{"formula": "clean NiAl(110)", "case": "surface Ni atom (bonded to 6 Al and 4 Ni, and to C of the adsorbate; 0.1 Å below the adsorbate-free surface's top heavy atom) beside intact adsorbed HCOOH, at a coverage of 1.08/nm²", "xc": "PBEsol ΔSCF on r²SCAN+rVV10 geometries", "remark": "its lab check passed, but had no case like this", "core-level Ni 2p3/2 binding energy (from the Fermi level, calibrated to one measured line) [eV]": 853.06, "core-level Ni 2p3/2 binding-energy shift (relative to the substrate's own line) [eV]": 0.19}
{"formula": "clean NiSi(010) (Pnma setting, b the shortest axis)", "case": "surface Ni atom (bonded to H and 4 Si; 0.1 Å above the adsorbate-free surface's top heavy atom) beside reacted SiH2I2 (split into SiH2 (on Ni and Si), I (on Ni) and I (on Si)), at a coverage of 0.89/nm²", "xc": "r²SCAN ΔSCF on r²SCAN+rVV10 geometries", "remark": "its lab check passed, but had no case like this; the thin slab distorts; the surface is metastable, as it has a lower form; its calibration, in a metal, may not carry over; other products may be lower", "core-level Ni 2p3/2 binding energy (from the Fermi level, calibrated to one measured line) [eV]": 852.99}
{"formula": "Ni(100) (clean surface)", "case": "surface Ni atom (bonded to 12 Ni; 1.7 Å below the surface's top heavy atom; one of 16 alike)", "xc": "PBEsol ΔSCF on r²SCAN+rVV10 geometries", "remark": "its calibration, in a metal, may not carry over; about the mean of a spin-split line", "core-level Ni 2p3/2 binding energy (from the Fermi level, calibrated to one measured line) [eV]": 852.14}
{"formula": "gaseous bis(acetylacetonato)nickel (Ni(acac)2)", "case": "Ni atom (bonded to 4 O), isolated molecule", "xc": "RPBE ΔSCF on r²SCAN+rVV10 geometries", "remark": "its lab check passed, but lacked some of these elements; its calibration, in a metal, may not carry over; functionals disagree widely; less sure for a transition metal in a compound", "core-level Ni 2p3/2 binding energy (from the vacuum level, calibrated to one measured line) [eV]": 859.38}